DFT results

Task: estimate the r2SCAN+U result for MgCrSF5 (space group P-1).
Answer: C24 7.2 GPa, C25 -3.7 GPa, C26 -1.2 GPa, C34 4.2 GPa, C35 -0.8 GPa and C36 1.9 GPa

Task: estimate the DFT-HSE06 result for tetragonal BaPd₂SnSe₄ (space group I4̄2m, no. 121).
Answer: computed bandgap 0.0 eV

Q: What does r2SCAN+U give for tetragonal NaLaCu₂F₈ (space group I422, no. 97)?
A: The magnetic moment is 0.0 μB/atom.

Task: estimate the DFT-HSE06 result for rhombohedral Na₄GaIr₃S₈ (space group R3̄m, no. 166).
Answer: computed band-gap energy (incl. SOC) 2.31 eV